First-principles data

## orthorhombic InFeBa2O5 (space group Cmc2_1)
r2SCAN+U results
⟨q_Bader⟩(Ba): 1.56 e
⟨q_Bader⟩(Fe): 1.74 e
⟨q_Bader⟩(In): 1.83 e
⟨q_Bader⟩(O): -1.34 e

## tetragonal NiFeMo2 (space group P4/mmm)
r2SCAN meta-GGA results
electric field gradient V_zz at Ni: 0.17 ×10²¹ V/m²
EFG asymmetry (Ni): 0.00
Ni quadrupolar coupling magnitude: 0.676 MHz
highest ν_NQR(Ni): 0.338 MHz

## Na3PO2S2 (space group Pbca)
r2SCAN meta-GGA results
calculated lowest direct bandgap: 4.02 eV

## hexagonal Os2Dy (space group P6_3/mmc)
r2SCAN meta-GGA results
DOS at the Fermi level: 1.00 per eV per atom

## monoclinic CuBiSrOSe2 (space group P2_1/m)
r2SCAN shifted to the HSE06 gap results
n_∞: 2.92
electronic contribution to the dielectric constant: 8.54
refractive index at a wavelength of 589 nm: 3.43
static electronic birefringence: 0.754
double refraction for 589 nm light: 1.352
lowest photon energy with direct absorption coefficient α_dir ≥ 1 μm⁻¹: 2.00 eV

## tetragonal CuNiHfSi2 (space group I-4m2)
r2SCAN meta-GGA results
Hf 5d contribution to N(E_F) in states per eV per Hf atom: 0.52
Ni 3d contribution to N(E_F) in states per eV per Ni atom: 0.27
Cu 3d contribution to N(E_F) in states per eV per Cu atom: 0.066
Si 3p contribution to N(E_F) in states per eV per Si atom: 0.12

## monoclinic HgC4N2H4Cl2 (space group C2/m)
r2SCAN+rVV10 results
conduction-band effective mass: 1.80 m_e

## rhombohedral Y2CBr2 (space group R-3m)
HSE06 hybrid DFT results
calculated E_g: 1.58 eV

## Sc3HfGeSi7 (space group Pmm2)
r2SCAN meta-GGA results
number of electrons in occupied 3d states per Sc atom: 2.1
centroid of the occupied Sc 3d PDOS (E_F = 0): -2.08 eV
number of electrons in occupied 5d states per Hf atom: 3.4
centroid of the occupied Hf 5d PDOS (E_F = 0): -2.91 eV
number of electrons in occupied 4s states per Ge atom: 1.4
centroid of the occupied Ge 4s PDOS (E_F = 0): -8.76 eV

## hexagonal SnAgSc (space group P6_3mc)
r2SCAN meta-GGA results
remark: metallic, and in good metals electrons carry most of the heat
bulk modulus divided by modulus of rigidity: 1.99
longitudinal speed of sound: 4.48 km s⁻¹
v_t: 2.46 km s⁻¹
mean sound speed: 2.74 km s⁻¹
Debye temperature T_D: 293 K
minimum lattice contribution to the thermal conductivity: 0.68 W m⁻¹ K⁻¹

## monoclinic C8H20N2NiO6 (space group P2_1/c)
r2SCAN+rVV10 results
formation energy relative to the convex hull: 96 meV/atom
E_coh per atom: 4.31 eV atom⁻¹
density: 1.67 g cm⁻³

## cubic Sr2BaO (space group Fd-3m)
HSE06 hybrid DFT results
calculated E_g: 0.00 eV